Calculated properties

Crystal; Case; Functional; Remark; Result
alpha-cristobalite SiO2 (101) surface carrying 4.9 × 10¹⁴ single silanols/cm²; band of the O-H stretch of hydrogen-bonded OH bonded to Al and Si (one mode per cell) at the reacting site after the step O-SiMe3* + AlCl3 → O-AlCl2* + SiMe3Cl (earlier: SiMe3(NMe2) binds at O-H and loses NMe2 as HNMe2), 1.6 nm² cell; rev-vdW-DF2; the product may have lower forms; mean length of the stretching bonds 1.008 Å
hydroxylated (0001) surface of α-Al2O3 at a bridging OH coverage of 15.3 nm⁻²; band of the antisymmetric Si-O stretch of O bonded to C and Si (one mode per cell) at the reacting site after the step O-H* + SiPh(OMe)3 → O-SiPh(OMe)2* + MeOH, 1.4 nm² cell; PBEsol; the product may have lower forms; mean length of the stretching bonds 1.665 Å
hydroxylated (-111) face of monoclinic-phase HfO2 with singly coordinated OH at 2.3 nm⁻² and bridging OH at 2.3 nm⁻²; "band of the C-H stretch of CH2 bonded to Al and C (the higher in wavenumber of 2 such; one mode per cell) at the reacting site after the step O-H* + AlEt3 → O-AlEt2* + C2H6, 1.3 nm² cell"; rev-vdW-DF2; the product may have lower forms; mean length of the stretching bonds 1.109 Å
bare Mo(110); "band of the symmetric Mo-N stretch of N bonded to two C and two Mo (mixed with the motion of the slab's own bonds; one mode per cell) at the reacting site before the step NMe2* + H* → HNMe2 (earlier: HNMe2 dissociates at a bond to H), 1.1 nm² cell"; r²SCAN+rVV10; -; "mean length of the stretching bonds 2.198 Å; Cartesian force constant between the bond's two atoms (along the bond) 5.8 eV/Å²; share of the named motion in the band 44 %"
clean Ru(0001) surface; band of the symmetric C-H stretch of CH3 bonded to C (2 modes per cell) at the reacting site before the step ZnEt* → Zn* + Et* (earlier: ZnEt2 dissociates at its bond to Et), 1.0 nm² cell; rev-vdW-DF2; -; mean length of the stretching bonds 1.105 Å
β-Si3N4(0001) with 6.0 NH2 and 6.0 NH per nm²; "band of the symmetric Si-C stretch of CH3 bonded to Si (mixed with the symmetric Si-N stretch of NH bonded to two Si; 2 modes per cell) at the reacting site after the step N-H* + SiMe3(NMe2) → N-SiMe2(NMe2)* + CH4, 1.5 nm² cell"; rev-vdW-DF2; the product may have lower forms; mean length of the stretching bonds 1.883 Å
GaN(10-10), with one NH2 on each top Ga and one H on each top N; band of the N-H stretch of hydrogen-bonded NH2 bonded to Ga (one mode per cell) at the reacting site after the step N-H* + SiMe3(NMe2) → N-SiMe3* + HNMe2, 1.0 nm² cell; PBEsol; "another conformer than in r2SCAN+rVV10; the product may have lower forms"; mean length of the stretching bonds 1.034 Å
InGaZnO4 (amorphous, surface OH: 6.9 nm⁻²); band of the O-H stretch of weakly hydrogen-bonded OH bonded to Ga and W (one mode per cell) at the reacting site after the step O-WF5* + H2O → O-WF4(OH)* + HF (earlier: WF6 binds at O-H and loses F as HF), 1.2 nm² cell; PBEsol; "one small patch, and a learned potential made the glass; the product may have lower forms"; mean length of the stretching bonds 0.982 Å
2×1-reconstructed (100) face of silicon with one hydrogen atom chemisorbed on every dimer atom; "band of the Si-H stretch of SiH bonded to three Si (the 2nd highest in wavenumber of 3 such; 2 modes per cell) at the reacting site after the step Si-H* + Ir(acac)3 → Si-Ir(acac)2* + Hacac, 1.2 nm² cell"; PBEsol; the product may have lower forms; mean length of the stretching bonds 1.502 Å